Simulation summary

When the (001) surface plane of cotunnite-type PbF2 (15.3 Å thick film) is calculated with DFT (r2SCAN), the surface energy per unit area is 0.26 J/m^2.
We ran DFT (r2SCAN) on a magnesium atom occupying a lithium lattice site in trigonal RbLi2H3 (space group P-3m1) (sublattice concentration 1/8) and found that its substitutional energy is 1.09 eV.
When Ti4MoN5 (space group C2/m) is calculated with DFT-PBEsol, the near-Fermi-level density of states (DOS, window half-width ≈ 0.4 eV) is 0.404 states/eV per atom.
We ran DFT-PBEsol on the (010) surface plane of orthorhombic WSiGe (space group Pmmn) (4.0 Å thick film) and found that its near-Fermi-level density of states (DOS, window half-width ≈ 0.2 eV) is 1.115 states/eV per atom.
When the (10-10) surface of ScAlN2 (space group R-3m) (4.4 Å film) is calculated with DFT-PBEsol, the average nearest-neighbor distance is 1.931 Å, the geometric slab thickness excluding atomic radii is 3.943 Å and the shortest interatomic distance is 1.775 Å.
When tetragonal YOCl (space group P4/nmm) is calculated with HSE06@PBE, the computed Eg is 6.44 eV.
When the (010) surface plane of orthorhombic Sc5InN6 (space group Cmmm) (13.7 Å thick film) is calculated with DFT-PBE, the CBM depth below vacuum is 3.55 eV.
We ran PW91 on the (110) surface plane of zincblende AlAs (space group F-43m) (12.2 Å thick film) and found that its computed minimum direct band gap is 1.635 eV. Experiment gives bulk AlAs (F-43m) a smallest direct gap of 3.0 eV (approximate).
When orthorhombic CoFe (space group Imma) is calculated with DFT-PBEsol, the near-Fermi-level density of states (DOS, window half-width ≈ 0.2 eV) is 0.693 states/eV per atom, the ⟨vF⟩ is 3.779 10⁵ m/s, the degree of spin polarisation around EF is -56.99 % and the largest atomic spin magnetic moment is 2.627 μ_B. As measured, Fe0.5Co0.5 (B2, Pm-3m) has an ordered moment of 3 μB (for Fe, ordered alloy, approximate value, polarised neutron diffraction).
When a neutral sulfur monovacancy (site 4 of 10) in triclinic Hf2ZrNb2S10 (space group P1) (30 atoms/cell) is calculated with r²SCAN+D3(BJ), the average outward displacement of the defect's nearest neighbors is 0.320 Å and the displacement d_max of the most displaced host atom is 0.349 Å.
When a mercury atom occupying an indium lattice site (4-fold site) in trigonal Zn3In2Te6 (space group P3m1) (sublattice concentration 1/6) is calculated with rVV10, the lattice constant a is 4.392 Å, the unit-cell parameter c is 21.42 Å, the doped-site bond distance d_avg, averaged over the 4 nearest neighbours is 2.875 Å and the atomic volume change ΔΩ/Ω0 is -0.273 %.
We ran DFT-PBEsol on the (11-20) surface plane of trigonal Al3NPAs (space group P3m1) (5.5 Å thick film) and found that its surface energy per unit area is 0.65 J/m^2.
When the (001) surface plane of γ-TiCu (5.8 Å thick film) is calculated with DFT-PBEsol, the workfunction is 4.24 eV.
When Sb substituting for Ge in GeSi3 (space group R-3) (1 in 8) is calculated with DFT-PBE, the substitutional energy is 0.48 eV.
We ran DFT-PBEsol on a neutral titanium antisite on the hafnium site in monoclinic HfTiO4 (space group P21/m) (24 atoms/cell) and found that its computed maximum bandgap in the neighbourhood of the Fermi energy is 3.074 eV and its computed HOMO-LUMO energy gap ΔEHL is 3.074 eV. As measured, HfTiO4 (orthorhombic, Pbcn) has an optical gap of 3.42 eV (nanostructure, nanocrystalline sputtered film, allowed indirect transition, optical transmission).
We ran PBE+D3(BJ) on orthorhombic TiMo2TaS8 (space group Pmm2) and found that its near-Fermi-level density of states (DOS, window half-width ≈ 0.4 eV) is 0.497 states/eV per atom.
When an aluminum atom occupying a gallium lattice site (6-fold site) in triclinic Ru3Ga4 (space group P-1) (-0.5% biaxial strain in the (100) plane, 1/20 doping) is calculated with DFT-PBEsol, the substitutional energy is -0.18 eV.
When a sheet of C (space group R-3m) (5 layers) is calculated with rev-vdW-DF2, the average nearest-neighbor distance is 1.423 Å, the distance between the outermost atomic planes is 13.65 Å and the mean layer spacing is 3.413 Å.
When a silicon atom occupying a germanium lattice site (site 1 of 2) in tetragonal LiGe (space group I41/amd) (x_Si = 8.33%) is calculated with optB88-vdW, the near-Fermi-level density of states (DOS, window half-width ≈ 0.4 eV) is 0.222 states/eV per atom.
We ran DFT-PBEsol on the (10-10) surface of Zr3CN2 (space group P-3m1) (5.6 Å film) and found that its workfunction is 3.57 eV.
We ran DFT-PBE on hexagonal W2MoN3 (space group P-6m2) and found that its near-Fermi-level density of states (DOS, window half-width ≈ 0.2 eV) is 0.546 states/eV per atom.
When the (010) surface plane of orthorhombic HfTiSi2 (space group Pmc21) (5.1 Å thick film) is calculated with DFT-PBEsol, the surface energy per unit area is 2.58 J/m^2.
When the (11-20) surface plane of trigonal CdHgS2 (space group P3m1) (8.3 Å thick film) is calculated with PET-MAD-S 1.6 (machine-learned potential), the surface energy per unit area is 0.31 J/m^2.
When monoclinic VSeO4 (space group P21/c) is calculated with DFT (r2SCAN), the largest atomic spin magnetic moment is 0.701 μ_B.